DFT results

Ca2Pd2Bi (space group C2/c) by GGA-PBEsol => Debye characteristic temperature from elastic data 210.3 K
Rb2Au2SeTe (space group Amm2) by HSE => formation energy -0.79 eV/atom